DFT results

Crystal  Case  Theory  Remark  Energy of adsorption before the reaction step (negative if bound) [eV]  Reaction energy from the separated reactants to the separated products [eV]  Reaction energy with products still adsorbed, relative to the separated reactants [eV]  E_des of the gaseous product [eV]
α-cristobalite SiO2(101) with 4.9 F per nm²  ligand transfer F* + AlF(CH3)2 → CH3* + AlF2(CH3), which hands CH3 to a top Si atom (originally bonded to 3 O and 1 F), 1.63 nm² cell  HSE06-D3(BJ)//r²SCAN+rVV10  not checked against measurements  -0.58  -0.64  -1.26  0.62